First-principles data

1. GaAl5N5P (P3m1), (0001) in-plane biaxial strain of +2%: WC electronic density of states near the Fermi level (within about 0.4 eV) 0.067 states/eV per atom
2. Y2ScRh3Ni3In3 (Imm2), (010) in-plane biaxial strain of +1%: DFT (PBEsol) electronic density of states near the Fermi level (within about 0.4 eV) 0.666 states/eV per atom, E(ε) − E(0) 1.983 meV per atom, average in-plane normal stress (+ tensile, − compressive) 1.896 GPa
3. TiTe3 (P21/m): LDA (VWN) electronic density of states near the Fermi level (within about 0.4 eV) 0.405 states/eV per atom
4. Nb6CN5 (P-6m2): r2SCAN+SOC electronic density of states near the Fermi level (within about 0.4 eV) 0.278 states/eV per atom
5. Ge3Pb11 (R3m): TM electronic density of states near the Fermi level (within about 0.4 eV) 0.304 states/eV per atom
6. ZrNi2B2 (I4/mmm): OFR2 electronic density of states near the Fermi level (within about 0.4 eV) 0.570 states/eV per atom
7. Ca5Cu (P4/mmm): r2SCAN meta-GGA electronic density of states near the Fermi level (within about 0.4 eV) 0.982 states/eV per atom, maximum phonon frequency at Γ (simulation cell) 184.7 1/cm
8. Cu2CdSnSeSTe2 (Cm): DFT (PBEsol) electronic density of states near the Fermi level (within about 0.4 eV) 0.157 states/eV per atom, VRH shear modulus G 20.51 GPa, E_VRH 55.06 GPa, maximum phonon frequency at Γ (simulation cell) 285.5 1/cm, mixing energy relative to Cu2CdSnSe2Te2 and Cu2CdSnS2Te2 in the Fmm2 structure -2.076 meV per atom, Poisson's ratio (Voigt–Reuss–Hill average) 0.342
9. Ru4NiPdAl4 (Amm2): DFT (PBEsol) electronic density of states near the Fermi level (within about 0.4 eV) 1.036 states/eV per atom, maximum phonon frequency at Γ (simulation cell) 371.1 1/cm
10. Ta3C2Si (P63/mmc): r2SCAN+SOC electronic density of states near the Fermi level (within about 0.4 eV) 0.432 states/eV per atom
11. V3Zn6Al2Ga (C2/m), (001) in-plane biaxial strain of -0.75%: r2SCAN+SOC electronic density of states near the Fermi level (within about 0.4 eV) 0.327 states/eV per atom, E(ε) − E(0) 1.406 meV per atom, average in-plane normal stress (+ tensile, − compressive) -2.284 GPa
12. MnIrPtAu (Pmmm): r2SCAN meta-GGA electronic density of states near the Fermi level (within about 0.4 eV) 0.814 states/eV per atom, highest spin moment of any atom 4.114 μB
13. Ba2Pt (R-3m): r2SCAN+rVV10 electronic density of states near the Fermi level (within about 0.4 eV) 0.608 states/eV per atom
14. GdCo2Si2 (P4/mmm), on the lattice of GdIr2Si2: r2SCAN meta-GGA electronic density of states near the Fermi level (within about 0.4 eV) 0.636 states/eV per atom, spin polarization near the Fermi level 16.35 %, highest spin moment of any atom 7.198 μB
15. NbC (P-62m): DFT (PBEsol) electronic density of states near the Fermi level (within about 0.4 eV) 0.625 states/eV per atom, maximum phonon frequency at Γ (simulation cell) 772.4 1/cm
16. In3Al3N2As4 (P3m1): rMS-RPBEl electronic density of states near the Fermi level (within about 0.4 eV) 0.093 states/eV per atom
17. Sn3C2Ge (Cm): r2SCAN meta-GGA electronic density of states near the Fermi level (within about 0.4 eV) 0.062 states/eV per atom, maximum phonon frequency at Γ (simulation cell) 570.8 1/cm
18. ordered Cd0.5Hg0.5TlCl (P-4m2): HSE12 (remark: doubtful) electronic density of states near the Fermi level (within about 0.4 eV) 0.072 states/eV per atom
19. Ta3C2As (P63/mmc): r2SCAN+D3(BJ) electronic density of states near the Fermi level (within about 0.4 eV) 0.408 states/eV per atom
20. Y2ScPt6Pd3 (C2/m): BEEF-vdW electronic density of states near the Fermi level (within about 0.4 eV) 0.706 states/eV per atom, mixing energy relative to YPt2Pd and ScPt2Pd in the P4/mmm structure 8.635 meV per atom
21. PdCu4In (Cmmm): HSE06 hybrid DFT electronic density of states near the Fermi level (within about 0.4 eV) 0.266 states/eV per atom
22. Ti3S3Se2Te (Cm): rVV10 electronic density of states near the Fermi level (within about 0.4 eV) 0.419 states/eV per atom, VRH shear modulus G 22.00 GPa, E_VRH 54.75 GPa, maximum phonon frequency at Γ (simulation cell) 347.5 1/cm, Poisson's ratio (Voigt–Reuss–Hill average) 0.244
23. ordered Ge0.5Si5.5C (R3m): optB88-vdW electronic density of states near the Fermi level (within about 0.4 eV) 0.089 states/eV per atom
24. Fe3GaSi2 (P6/mmm), -0.8% biaxial strain in the (0001) plane: HSE06 hybrid DFT electronic density of states near the Fermi level (within about 0.4 eV) 0.268 states/eV per atom, maximum phonon frequency at Γ (simulation cell) 436.9 1/cm, highest spin moment of any atom 2.589 μB, E(ε) − E(0) 1.854 meV per atom, average in-plane normal stress (+ tensile, − compressive) -2.768 GPa